MoSn$_4$S$_{10}$ [P$\bar{3}$m1]; rev-vdW-DF2; density of states within about 0.4 eV of the Fermi level 0.195 states/eV per atom
Ti3C2Si [P63/mmc], +3% biaxial strain in the (10-10) plane; MS1; density of states within about 0.4 eV of the Fermi level 0.317 states/eV per atom
MgAg$_2$SiTeSe$_3$ [Cc]; DFT (PBEsol); density of states within about 0.4 eV of the Fermi level 0.363 states/eV per atom; energy relative to the Cm order with 67% unlike pairs 123.4 meV/atom
In$_2$B$_4$PSb$_5$ [P3m1], biaxial ε$_∥$ = -1.5%, (0001) plane; r2SCAN+rVV10; density of states within about 0.4 eV of the Fermi level 0.293 states/eV per atom; mean in-plane stress, positive in tension -1.355 GPa
ScRhPb [Pnma]; DFT (PBEsol); density of states within about 0.4 eV of the Fermi level 0.510 states/eV per atom; shear modulus (Hill average) 24.14 GPa; Young's modulus (Hill average) 66.52 GPa; Poisson's ratio (Hill average) 0.378; longitudinal speed of sound in a polycrystal 3.507 km/s; transverse speed of sound in a polycrystal 1.553 km/s
TiMoIrO9 [P4mm]; r2SCAN+rVV10; density of states within about 0.4 eV of the Fermi level 0.280 states/eV per atom; spin polarisation near the Fermi level 52.25 %; largest spin moment on one atom 0.565 μB
MgTi$_2$O$_4$ [Fd$\bar{3}$m], uniaxially strained by +2.4% along [111]; DFT (PBEsol); density of states within about 0.4 eV of the Fermi level 0.589 states/eV per atom; energy relative to the unstrained cell 3.409 meV/atom; uniaxial stress, positive in tension 4.463 GPa
Au$_3$Ga [Pnma]; r2SCAN meta-GGA; density of states within about 0.4 eV of the Fermi level 0.231 states/eV per atom
Pt3Ni5Ge3Si5 [Cm], at 3 GPa; HSE06 hybrid DFT; density of states within about 0.4 eV of the Fermi level 0.225 states/eV per atom
C14 TiCr2 [P63/mmc], -2% biaxial strain in the (0001) plane; MS1; density of states within about 0.4 eV of the Fermi level 0.743 states/eV per atom; energy relative to the unstrained cell 11.14 meV/atom; mean in-plane stress, positive in tension -6.499 GPa
WMoCo8Al2 [P3m1]; DFT (PBEsol); density of states within about 0.4 eV of the Fermi level 1.365 states/eV per atom; spin polarisation near the Fermi level -4.67 %; shear modulus (Hill average) 98.84 GPa; Young's modulus (Hill average) 262.2 GPa; elastic constant C11 426.5 GPa; elastic constant C12 170.1 GPa
RePt$_2$ [I4$_1$/amd]; r2SCAN meta-GGA; density of states within about 0.4 eV of the Fermi level 0.915 states/eV per atom
InAu$_2$Sb [Pm]; r2SCAN meta-GGA; density of states within about 0.4 eV of the Fermi level 0.388 states/eV per atom
Ti$_5$CuNi$_2$ [I4/mmm]; r2SCAN+rVV10; density of states within about 0.4 eV of the Fermi level 1.444 states/eV per atom
Sc2CoNiZn2 [C2/m]; WC; density of states within about 0.4 eV of the Fermi level 0.780 states/eV per atom
Pt2NiCu9 [Cmmm]; MS-PBEl; density of states within about 0.4 eV of the Fermi level 0.609 states/eV per atom